Simulation summary

Calculations on Er<sub>2</sub>Re<sub>4</sub>Mn<sub>3</sub>B<sub>6</sub> (erbium rhenium manganese boride) (space group #166) with DFT (r2SCAN) yield a ΔH<sub>f</sub> of -0.4 eV per atom. Calculations on Sc<sub>2</sub>CrMoN<sub>4</sub> (scandium chromium molybdenum nitride) (space group #9) with r2SCAN+U yield a magnetization M of 0.0 μB per atom.